Simulation summary

When tetragonal Ac₂AsSe (space group P4/mmm, No. 123) is calculated with r2SCAN, the bulk modulus is 67 GPa. When tetragonal ScMnCo (space group P4mm, No. 99) is calculated with r2SCAN, the bulk modulus is 89 GPa. When rhombohedral Ca₄Ce₄Al₄Ge₃SiO₂₄ (space group R3, No. 146) is calculated with r2SCAN+U, the bulk modulus is 207 GPa. When K2Na13 (space group P42/mnm) is calculated with r2SCAN, the bulk modulus is 7 GPa. When trigonal Pt₃Cu₂ (space group P3m1, No. 156) is calculated with r2SCAN, the bulk modulus is 227 GPa. When cubic MoC (space group Fm3̄m, No. 225) is calculated with r2SCAN, the bulk modulus is 349 GPa. When MgAl2TiO6 (space group R3) is calculated with r2SCAN+U, the bulk modulus is 221 GPa. We ran r2SCAN+rVV10 on monoclinic AgBi₆Zr₆S₁₉Cl₅ (space group P2₁/m, No. 11) and found that its bulk modulus is 28 GPa. When tetragonal Co₂Ni₂Zn (space group I4/mmm, No. 139) is calculated with r2SCAN, the bulk modulus is 196 GPa. When Co4Al2CAs (space group P4mm) is calculated with r2SCAN, the bulk modulus is 175 GPa. We ran r2SCAN on Lu2Th(CN2)5 (space group Pmmm) and found that its bulk modulus is 94 GPa. We ran r2SCAN on orthorhombic NbPd₃Te (space group Amm2, No. 38) and found that its bulk modulus is 49 GPa.